DFT results

Ba3PuTi2O9 in P-3m1
functional: r2SCAN
formation energy relative to the convex hull: 19 meV/atom
energy of cohesion: 6.32 eV per atom
density ρ: 7.06 g/cc
E_form (SOC): -3.381 eV per atom

Pt3Cu2Au in Fddd
functional: r2SCAN
Bader volume averaged over Pt sites: 16.4 Å^3
Bader volume averaged over Cu sites: 10.6 Å^3
Bader volume averaged over Au sites: 16.8 Å^3